DFT results

formula & symmetry & method & CBM effective mass [mₑ] \\
\hline
strontium scandium sulfide (SrSc2S4) & I422 & hybrid DFT (HSE06) & 0.82 \\
YAlWO6 & P312 & DFT-PBEsol & 1.11 \\
Ir2BiSbP2 & P21 & DFT (r2SCAN) & 0.38 \\
NaPS2 & R3m & DFT-PBEsol & 0.22 \\